Calculated properties

reaction Cu(hfac)(vtms)* → Cu(hfac)* + vtms* on Al-terminated θ-CuAl2(001) precovered with 5.5 CH3 per nm², 1.83 nm² cell, hfac: hexafluoroacetylacetonate, vtms: vinyltrimethylsilane, SiC5H12 by rev-vdW-DF2 (remark: the saddle has no imaginary mode on a rigid slab; the surface itself rearranges; the layer rearranges into a higher form than its reference, and a lower one may exist; further bonds break past the saddle) => Cu-C distance in the transition state (breaking bond) 3.49 Å, zero-point correction to the forward barrier -0.06 eV
the reaction Cu(C2H4)* → Cu* + C2H4* on Cu(111) by rev-vdW-DF2 => Cu-C distance in the transition state (breaking bond) 3.11 Å, magnitude of the transition state's imaginary frequency (rigid slab) 50 cm-1, net Bader charge on the adsorbate in the transition state 0.03 e, zero-point correction to the forward barrier -0.04 eV